Q: What does RPBE on r²SCAN geometries give for Cd on Si's site in CoSi2 (Fm-3m) (rich limits set by the pure elements or spontaneous vacancies, ignoring other compounds) (remark: not checked against measurements)?
A: The solution energy (Co-rich, Cd from bulk Cd) is 1.89 eV and the solution energy (Si-rich, Cd from bulk Cd) is 2.51 eV.

Task: estimate the DFT-r2SCAN result for interstitial O in TiTaN2 (I41/amd) (most stable site, O next to 2 Ti and 2 Ta and 4 N, O taken from O2 gas) (remark: not checked against measurements; the real crystal is probably full of vacancies, unlike this ideal one).
Answer: solution energy (without zero-point energy) 0.73 eV and solution energy (with zero-point energy) 0.80 eV